compound & case & theory & imaginary-mode wavenumber (magnitude) [1/cm] & Hirshfeld charge of the first reactant fragment [e] & excess of spin-up over spin-down electrons on the first reactant's atoms \\
\hline
the transition state of the gas-phase insertion MoOCl3 + SiCl2 → MoO(SiCl3)Cl2 & doublet path, step 2 of 2 & ωB97X-D3(BJ) & 111 & -0.10 & 0.98 \\